Q: What does PBEsol give for CdSn4Se5 [I4/m] (+1.5% biaxial strain in the (001) plane)?
A: The strain perpendicular to the (001) plane is -0.368 %.

Q: What does PBEsol give for tetragonal HfFeBC [P4/nmm] (+4.5% biaxial strain in the (001) plane) (remark: not the ground state)?
A: The strain perpendicular to the (001) plane is -2.562 %.

Task: estimate the HSE06 result for tetragonal HgTa$_2$O$_6$ [P4$_2$/mnm] (+3% biaxial strain in the (001) plane).
Answer: strain perpendicular to the (001) plane -2.589 %

Q: What does r2SCAN give for tetragonal Rh$_8$Au [I4/mmm] (-2% biaxial strain in the (001) plane)?
A: The strain perpendicular to the (001) plane is 1.979 %.